With r²SCAN, we obtain for Sb2TeSe2 [R3m, no. 160] an E_form of -0.23 eV atom⁻¹.
Calculations on Mn2AsTe [P-6m2, no. 187] with r²SCAN yield a bulk modulus of 65 GPa.
With r²SCAN, we obtain for CuGaSeS [I2_12_12_1, no. 24] a bulk modulus of 77 GPa.
Calculations on ZnGaGeCON [P3m1, no. 156] with HSE yield a net magnetic moment μ of 0.00 μ_B/atom.